First-principles data

Task: estimate the r²SCAN+rVV10 result for Y2Te3 (C2/m).
Answer: volume 35.0 Å³ per atom

Task: estimate the r2SCAN result for LiMg2Zr2TaN6 (Fdd2).
Answer: formation energy -1.50 eV per atom

Task: estimate the r2SCAN result for Ni2Cd3Ge (Fd-3m).
Answer: magnetic moment 0.00 μB per atom

Q: What does r²SCAN+rVV10 give for HgMo2Te4 (R-3m)?
A: The formation energy is -0.24 eV per atom.

Q: What does r²SCAN+rVV10 give for ordered Hg0.75Zn0.25F (P21/c)?
A: The formation energy is -1.64 eV per atom.

Q: What does r2SCAN give for YHf2ZrN4 (P21/m)?
A: The magnetic moment is 0.00 μB per atom.

Q: What does r²SCAN+rVV10 give for Li5Be4Mo8Si12N32 (C2/m)?
A: The magnetic moment is 0.00 μB per atom.

Task: estimate the r²SCAN+rVV10 result for InP6N11 (C2/m).
Answer: bulk modulus 211 GPa

Q: What does r2SCAN give for TlNi3S4 (Fmm2)?
A: The computed band gap is 0.00 eV.

Q: What does DD-RSH-CAM give for K2LaTh5O11N (P21/m)?
A: The computed band gap by DD-RSH-CAM is 4.97 eV.

Q: What does LDA give for CoTe (P4/nmm)?
A: The density is 7.93 g/cm³, the energy above competing phases is 79 meV/atom and the states at Fermi level is 0.84 per eV per atom.
As measured, CoTe (B8, P63/mmc) has a density of 8.77 g/cm³.

Task: estimate the r2SCAN result for W35C37 (P-6m2).
Answer: density 15.33 g/cm³, energy above competing phases 55 meV/atom, cohesive energy 7.90 eV/atom and states at Fermi level 0.19 per eV per atom